Computed values

Calculations on a single iridium atom substituted into the molybdenum lattice 1.4 Å beneath the (100) face with rev-vdW-DF2 yield a height of Ir relative to the top atomic plane of the clean surface of -1.28 angstrom, a shift of Ir from its lattice site of 0.30 angstrom, a minimum Ir–Mo interatomic distance of 2.59 angstrom, a partial charge on Ir from Bader analysis of -1.12 e and a maximum displacement of the host atoms of 0.16 angstrom.
With RPBE on r²SCAN geometries, we obtain for the N primary knock-on atom (PKA) in gallium nitride (P6₃mc) (wurtzite structure, bonded to 4 Ga, 192-atom cell at 0 K, kicked along [-0.37 1 -0.63 0.32], 20° from pointing at a bonded neighbour, on a line that passes 0.7 Å from the Ga atom 1.8 Å ahead, one trajectory after a recoil of 29.7 eV) (remark: not checked against measurements) a total formation energy of the relaxed residual defects of 6.97 eV.